Q: What does PET-OMat-S (machine-learned potential) give for the (110) ScHfRhZn surface [P4mm] (4.6 Å slab)?
A: The γ_surf is 1.36 J m-2.

Task: estimate the PBEsol result for the (0001) surface of Pt2Cu [P63/mmc] (13.2 Å film).
Answer: γ_surf 1.31 J m-2

Q: What does PBEsol give for the (100) surface of PoGa2Se4 [I4/m] (11.3 Å film)?
A: The γ_surf is 0.30 J m-2.

Task: estimate the r2SCAN+SOC result for the (001) PdBiAs surface [P213] (6.3 Å slab) (remark: doubtful: it includes the strain energy of another functional's geometry).
Answer: γ_surf 0.53 J m-2

Task: estimate the r²SCAN result for the (110) chalcopyrite zinc tin nitride surface [I-42d] (6.7 Å slab).
Answer: γ_surf 1.67 J m-2

Task: estimate the r²SCAN result for the (11-20) surface of Cr2SbTe6 [P-31m] (7.0 Å film) (remark: not the ground state; doubtful).
Answer: γ_surf 0.42 J m-2

Task: estimate the SOGGA result for the (010) surface of Cd2Hg3S3Se2 [Imm2] (4.2 Å film) (remark: doubtful: it includes the strain energy of another functional's geometry).
Answer: γ_surf 0.22 J m-2

Task: estimate the PBEsol result for the (010) AuAgBiSe3 surface [P21/m] (8.2 Å slab).
Answer: γ_surf 0.21 J m-2